crystal  space group  system  method  remark  mean density of states in a window of roughly ±0.4 eV centred on EF [states/eV per atom]
tantalum indium sulfide TaInS2  P3m1, No. 156  Br dopant on a S site, 1 in 18  rSCAN  -  0.342
strontium palladium platinum arsenide SrPdPtAs2  Cmme, No. 67  Ag dopant on a Pt site, 1 in 6  DFT-PBEsol  -  0.452
AlGa3N2P2  P3m1, No. 156  neutral P vacancy (next to 3 Al and 1 Ga), under +2.4% of biaxial strain in the (0001) plane, 32-atom cell  r²SCAN+D4  -  0.086
rocksalt vanadium monocarbide  -  -  SCAN  -  0.550
B20 NiSi  P213  -  DFT-PBE  -  0.389
A15 Ti3Ir  -  -  rev-vdW-DF2  doubtful: the average over energy may be far from the value at the Fermi level itself, and can even change the other way  1.316
In4PAsSb2  Cm  under +3% of biaxial strain in the (001) plane (on the ordered crystal's own axes)  PBE+D3  -  0.073
hafnium aluminum germanide Hf8Al3Ge  P422, No. 89  In dopant on an Al site (site 2 of 3), 1 in 6  revPBE  -  0.799